{"formula": "wurtzite gallium nitride", "case": "gallium-site titanium (Ti_Ga), charge 0, spin 1/2, about Cs symmetry, nucleus: Ga with 4 N at 1.94 to 1.96 Å, 3.16 Å from the atom with the most spin, mean of 2 alike", "xc": "DD-PBE0 on HSE06 geometries", "remark": "the isotropic part lacks core polarization", "gallium-69 contact hyperfine constant [MHz]": 68.9, "dipolar hyperfine coupling T(⁶⁹Ga) (A∥ = A_iso + 2T) [MHz]": 1.95}
{"formula": "beta-gallium oxide", "case": "gallium-site chromium (Cr_Ga), charge 0, spin 3/2, on the Ga site with 6 O at a mean 2.00 Å, about Cs symmetry, nucleus: Ga with 4 O at 1.83 to 1.87 Å, 3.35 Å from the atom with the most spin, mean of 2 alike", "xc": "PBEsol on HSE06 geometries", "remark": "the isotropic part lacks core polarization", "gallium-69 contact hyperfine constant [MHz]": 17.9, "dipolar hyperfine coupling T(⁶⁹Ga) (A∥ = A_iso + 2T) [MHz]": 0.86}